- CoLiC₄O₄ (I4̄m2, No. 119): r²SCAN CBM effective mass 1.67 mₑ
- C₃H₆O (P2₁/c, No. 14), at 3 GPa: r²SCAN+D3(BJ) (remark: doubtful) CBM effective mass 2.71 mₑ
- C7H7NO2Te4 (P21/c): PBEsol+D3(BJ) CBM effective mass 3.59 mₑ
- C14H16Cl2N2O6 (P-1), at 2 GPa: r²SCAN+D3(BJ)-ATM (remark: doubtful) CBM effective mass 6.52 mₑ
- SnMg₂SiN₄ (I4̄2m, No. 121), at 4.5 GPa: HSE CBM effective mass 0.27 mₑ
- CaZnAs (C2/m): GGA-PBEsol CBM effective mass 0.37 mₑ
- Ga6AlPSb6 (Imm2), -2% biaxial strain in the (001) plane: r²SCAN+rVV10 (remark: doubtful) CBM effective mass 0.28 mₑ
- ZrSO (Pnma, No. 62): HSE06+D3(BJ) (remark: doubtful) CBM effective mass 1.98 mₑ
- ScYCO (R3̄m, No. 166): r²SCAN CBM effective mass 0.49 mₑ
- LiNbO3-type magnesium titanium trioxide, +2% biaxial strain in the (0001) plane, other dimensions held: r²SCAN+rVV10 (remark: doubtful) CBM effective mass 2.00 mₑ
- Sr₂Ca₂SiGe (P4̄m2, No. 115): PBEsol+SOC (remark: doubtful) CBM effective mass 0.46 mₑ
- C₈H₂₆Al₂N₄ (P1̄, No. 2): GLLB-SC CBM effective mass 1.21 mₑ